Simulation summary

Calculations on InHF2 (P4/mmm) (-0.8% biaxial strain in the (001) plane) with HSE06@PBE yield a calculated band gap of 2.4 eV.

With HSE06@PBE, we obtain for Sn3GeSi2N8 (Pm) (-1.5% biaxial strain in the (001) plane) a calculated band gap of 2.7 eV.